Computed values

r2SCAN meta-GGA predicts that La3SiBi2 [Cmcm] has a largest atom-resolved magnetic moment of 0.13 μB, a magnetization of 0.03 T, a modulus of the electron spin polarization P(E_F) of 4 % and an energy by which FM order is favored over the best competing order of 7 meV per magnetic atom.
r2SCAN meta-GGA gives Ni3RhGe3Sb [Pm] a modulus of elasticity in shear of 59 GPa and a modulus of elasticity in tension of 156 GPa.
RPBE predicts that C15 CaNi2 [Fd-3m] (compare: elements) has a volume V from the Hammer–Hansen–Nørskov functional (RPBE) of 16.16 Å^3/atom, a formation energy computed using the RPBE functional of -0.161 eV/atom and a maximum local magnetic moment (RPBE) of 0.00 μB.
r2SCAN meta-GGA gives Na2Mn(SO4)F2 [P-1, triclinic] a density of 3.09 g/cm³ and a cohesive energy of 4.38 eV/atom.
r²SCAN+rVV10 predicts that DyAlO3 [P63cm] has a B_0 of 189 GPa.
an independent-particle absorption spectrum (r²SCAN+rVV10, shifted to HSE06's gap) predicts that arsenic trioxide [Fdd2, orthorhombic] (gap: HSE06, wavelength: 589, thickness: 500) has a ν_d of 31.0.
r2SCAN meta-GGA predicts that TaMn2B [Fm-3m] has a total magnetic moment per atom of 0.5 Bohr magnetons per atom.
DFT (PBE) gives the Y-Ti-Ga compound YTi2Ga4 [I4/mmm, tetragonal] a computed energy band gap of 0.0 eV.
r2SCAN meta-GGA predicts that Li4Mn3Ge2P6 [C222, orthorhombic] has a density of 3.26 g/cm³, a cohesive energy of 3.29 eV/atom and a density of states at the Fermi level of 0.30 per eV per atom.
r2SCAN meta-GGA predicts that the Cs-Au-Sn compound Cs3AuSn4 [Pmmn, orthorhombic] has a cell volume per atom of 44 Å^3/atom.
r2SCAN meta-GGA gives potassium molybdenum fluoride (KMoF3) [I4/mcm, tetragonal] a current spin polarization P (maximized over direction) of 0.0 %, a maximum altermagnetic splitting ΔE_max of 0.00 eV, a mean altermagnetic band splitting of 0.000 eV and an altermagnetic (AM) stabilisation energy ΔE = min(E_non-AM) − min(E_AM) of -39.1 meV per magnetic atom.
r²SCAN+rVV10 predicts that Tl3HgBr5 [I4/mcm] has a B_0 of 22 GPa.